HSE06+D3 run on Sn2PtS6 in C2/m, 2D form, 2 layers finished: cleaving energy = 0.3 J/m^2
MS-PBEl run on Zr2N2Se in P6_3/mmc, Ge_N defect, 1 in 16 finished: total spin moment per cell = 0.986 μB, maximum local spin moment = 0.166 μB